LaAuIn5 (P4/mmm); SevenNet-0 (machine-learned potential); cell volume per atom 26.1 Å^3/atom
Y4Sb3Se (Pmm2); BEEF-vdW; cell volume per atom 29.6 Å^3/atom
Sc4Pd4SnPb (P4/m); r2SCAN; cell volume per atom 19.3 Å^3/atom
Lu3Ga2Al2N7 (R3m); HSE06; cell volume per atom 10.8 Å^3/atom
FeCu2 (P21/m); PET-OMat-S (machine-learned potential) (remark: not the ground state); cell volume per atom 11.8 Å^3/atom
PbNiC2O6 (R-3m), pressure: 5 GPa; HSE06; cell volume per atom 11.1 Å^3/atom
Zr3Mn2Pd (P4/mmm); MACE-MPA-0 (machine-learned potential); cell volume per atom 17.2 Å^3/atom
NaLiCa2Cl6 (R3); PBEsol; cell volume per atom 24.3 Å^3/atom